DFT results

HSE gives La3YbCu2O8 (P4mm) a computed energy band gap of 2.20 eV. r²SCAN gives CrAlB (Cmcm, no. 63) a computed energy band gap of 0.00 eV.